We ran DD-RSH-CAM on a W substitutional on Si (WSi) in ordered Ge0.25Si0.75 (No. 115) (ordered alloy, Wyckoff position 1c coordinated by 4 Si atoms at 2.36 Å on average) (remark: a charge may not be stable; this method missed its lab check) and found that its most positive thermodynamically stable charge state is 0.00 e and its lowest stable net charge is -1 e. We ran DD-RSH-CAM on a Hf substitutional on Cd (HfCd) in zinc-blende CdS (remark: a further charge may be stable) and found that its most positive thermodynamically stable charge state is 2 e and its lowest stable net charge is 0.00 e. We ran DD-RSH-CAM on interstitial Cl in rutile GeO2 (P42/mnm) (remark: a lower state may be missing; a further charge may be stable; this method missed its lab check) and found that its most positive thermodynamically stable charge state is 3 e and its lowest stable net charge is -1 e. We ran r2SCAN with HSE06 band edges on an As substitutional on O (AsO) in sapphire (Al2O3) (remark: a further charge may be stable; this method missed its lab check) and found that its most positive thermodynamically stable charge state is 5 e and its lowest stable net charge is -1 e. When a Bi substitutional on W (BiW) in 2H-WS2 (No. 194) is calculated with DD-RSH-CAM (remark: a lower state may be missing; this method missed its lab check), the most positive thermodynamically stable charge state is 0.00 e. We ran r2SCAN+rVV10 with HSE06 band edges on a Li interstitial defect (Li(i)) in romarchite (SnO) (remark: a lower state may be missing; this method missed its lab check) and found that its most positive thermodynamically stable charge state is 1 e and its lowest stable net charge is 0.00 e. We ran HSE06 on As on Al's site in YAl3N4 (Cm) (an ordered alloy, on the 2a site with 4 N neighbours at a mean 1.96 Å) and found that its most positive thermodynamically stable charge state is 2 e. When Ca on Ge's site in diamond-cubic Ge (Fd-3m) is calculated with DD-RSH-CAM (remark: a further charge may be stable; this method missed its lab check), the most positive thermodynamically stable charge state is 0.00 e and the lowest stable net charge is -2 e. When a Sb substitutional on Ga (SbGa) in hexagonal GaN is calculated with DD-RSH-CAM (remark: a further charge may be stable), the most positive thermodynamically stable charge state is 2 e and the lowest stable net charge is 0.00 e. When a Te substitutional on As (TeAs) in B3 AlAs is calculated with DD-RSH-CAM (remark: this method missed its lab check), the most positive thermodynamically stable charge state is 1 e and the lowest stable net charge is 0.00 e. We ran HSE06 on a Sc substitutional on Zr (ScZr) in tetragonal ZrO2 (remark: not checked against measurements) and found that its most positive thermodynamically stable charge state is 1 e and its lowest stable net charge is -1 e. When a H substitutional on Se (HSe) in As2Se3 (No. 12) (4i Wyckoff site, 3 As neighbours, mean distance 2.64 Å) is calculated with DD-RSH-CAM (remark: this method missed its lab check), the most positive thermodynamically stable charge state is 1 e and the lowest stable net charge is -1 e.